optB88-vdW//r2SCAN+rVV10 gives (cyclopentadienyl)tris(dimethylamido)hafnium adsorbed on adsorbate-free amorphous HfO₂ (simulation cell cross-section 1.19 nm²) (remark: not checked against measurements; crowded by its periodic images; one patch of a glass that a learned potential made) a molecular adsorption energy (negative if bound) of -2.93 eV.
optB88-vdW//r2SCAN+rVV10 gives dimethylbis(methylcyclopentadienyl)hafnium adsorbed on a full inhibitor layer of aniline (bound by aniline → C6H6N* + ½ H2; 1.9 per nm²) on bare ruthenium(0001) (simulation cell cross-section 1.57 nm²) (remark: not checked against measurements) a molecular adsorption energy (negative if bound) of -1.12 eV.
transition-state theory on rev-vdW-DF2//r2SCAN+rVV10 gives the reaction O-H* + Ir(MeCp)(chd) → O-Ir(chd)* + MeCpH (Ir(MeCp)(chd) = (1,3-cyclohexadiene)(methylcyclopentadienyl)iridium) at a full inhibitor layer of (dimethylamino)trimethylsilane (bound by SiMe3(NMe2) + H* → SiC3H9* + C2H7N; 0.7 per nm²) on methylated amorphous SiO2 (a model of SiOCH), with 2.8 Si-CH3 and 1.4 OH per nm² (1.45 nm² cell, gas at 10 Pa) (remark: not checked against measurements; one patch of a glass that a learned potential made; the slab may have a lower form; with estimated vibrations) a log10(r_net / s⁻¹) per site at 150 °C, competing reactions neglected of -16.0, a log10(r_net / s⁻¹) per site at 250 °C, competing reactions neglected of -12.7 and a log10(r_net / s⁻¹) per site at 350 °C, competing reactions neglected of -10.8.
transition-state theory on optB88-vdW//r2SCAN+rVV10 gives MoCl5 adsorbed on a full inhibitor layer of trichloro(propyl)silane (bound by Si(nPr)Cl3 → SiC3H7Cl2* + Cl*; 1.7 per nm²) on bare TiN(100) (1.78 nm² cell) (remark: not checked against measurements; with estimated vibrations) an Arrhenius activation energy Ea,des for desorption of the intact molecule, T = 400 °C of 2.92 eV, a log10[k_des,mol (s⁻¹)] at 250 °C of -8.9, a log10[k_des,mol (s⁻¹)] at 400 °C of -2.6 and a log10[k_des,mol (s⁻¹)] at 550 °C of 1.4.
r2SCAN+rVV10 gives the reaction [C6H5N]H* + Al(iBu)3 → [C6H5N]Al(iBu)2* + isobutane (Al(iBu)3 = triisobutylaluminium) at a full inhibitor layer of aniline (bound by aniline → C6H6N* + ½ H2; 5.4 per nm²) on bare Cu(111) (1.48 nm² cell) (remark: not checked against measurements; a lower path may exist; from a constrained structure, not a true saddle) a transition-state energy referenced to the reactants at infinite separation of 5.44 eV and a ΔE‡ (from the adsorbed state) of 6.12 eV.
rev-vdW-DF2//r2SCAN+rVV10 gives tetrakis(dimethylamido)hafnium adsorbed on a full inhibitor layer of dichlorodimethylsilane (bound by SiMe2Cl2 → SiC2H6* + 2 Cl*; 2.0 per nm²) on bare tungsten(110) (simulation cell cross-section 1.48 nm²) (remark: not checked against measurements; the inhibitors move aside, over an unknown barrier) a molecular adsorption energy (negative if bound) of -0.64 eV.